Q: What does DFT-PBE give for BeEuHSb (P4/nmm)?
A: The net magnetic moment is 1.7 μB/atom.

Q: What does r2SCAN+rVV10 give for Rb2TaF6 (I4/mmm) (remark: the magnetic order is undecided)?
A: The net magnetic moment is 0.0 μB/atom.

Task: estimate the DFT-r2SCAN result for Lu<sub>2</sub>Tl (P6<sub>3</sub>/mmc) (remark: the magnetic order is undecided).
Answer: net magnetic moment 0.2 μB/atom

Q: What does DFT-r2SCAN give for AgCsF<sub>6</sub>Ge (P312)?
A: The net magnetic moment is 0.0 μB/atom.

Task: estimate the r2SCAN+rVV10 result for MnO<sub>4</sub>Sn (P2<sub>1</sub>/c).
Answer: net magnetic moment 0.0 μB/atom

Q: What does DFT-r2SCAN give for RaMnAs2 (Pmm2)?
A: The net magnetic moment is 0.0 μB/atom.

Task: estimate the DFT-PBE result for HfZrO4 (I41/a).
Answer: net magnetic moment 0.0 μB/atom

Task: estimate the DFT-r2SCAN result for CsV3Bi4Sb (P6/mmm).
Answer: net magnetic moment 0.1 μB/atom

Task: estimate the DFT-r2SCAN result for Al<sub>2</sub>As<sub>2</sub>Mn<sub>2</sub>O<sub>5</sub>Sr<sub>3</sub> (I4/mmm).
Answer: net magnetic moment 0.0 μB/atom

Q: What does DFT-r2SCAN give for Mn4Zn3Ga (P4/mmm)?
A: The net magnetic moment is 0.0 μB/atom.

Task: estimate the DFT-r2SCAN result for B<sub>6</sub>TaWZr (P6<sub>3</sub>/mmc).
Answer: net magnetic moment 0.0 μB/atom

Q: What does DFT-PBE give for AgCeRh<sub>2</sub> (P4/mmm)?
A: The net magnetic moment is 0.0 μB/atom.

Task: estimate the r2SCAN+U result for Rb3Mn2As2F13 (C2/m).
Answer: net magnetic moment 0.0 μB/atom

Task: estimate the r2SCAN+D4 result for Bi<sub>2</sub>SSe<sub>2</sub> (Pnma).
Answer: net magnetic moment 0.0 μB/atom

Q: What does DFT-r2SCAN give for HfO<sub>6</sub>Sr<sub>2</sub>Ti (P4/mbm)?
A: The net magnetic moment is 0.0 μB/atom.

Task: estimate the DFT-PBE result for MnNiO<sub>4</sub>Zn (Imma).
Answer: net magnetic moment 0.1 μB/atom
As measured, MnNiO4Zn (spinel, Fd-3m) has a saturation moment per atom of 0.124 μB.

Task: estimate the DFT-r2SCAN result for AuLiLuMg (F-43m).
Answer: net magnetic moment 0.0 μB/atom

Q: What does r2SCAN+U give for CoO<sub>3</sub>Tc (Fddd)?
A: The net magnetic moment is 0.0 μB/atom.

Task: estimate the DFT-r2SCAN result for CoCrTe (F-43m).
Answer: net magnetic moment 1.0 μB/atom

Task: estimate the DFT-r2SCAN result for Co<sub>2</sub>MgY (Pmma).
Answer: net magnetic moment 0.8 μB/atom

Task: estimate the DFT-PBE result for wolframite-type ScNbO4 (P2/c).
Answer: net magnetic moment 0.0 μB/atom

Task: estimate the DFT-r2SCAN result for H<sub>2</sub>O<sub>2</sub>Si (P4<sub>3</sub>32).
Answer: net magnetic moment 0.0 μB/atom

Q: What does DFT-HSE06 give for K<sub>2</sub>O<sub>3</sub>Te (Cm)?
A: The net magnetic moment is 0.0 μB/atom.

Q: What does DFT-PBE give for AlB<sub>3</sub>O<sub>6</sub> (C2/c)?
A: The net magnetic moment is 0.0 μB/atom.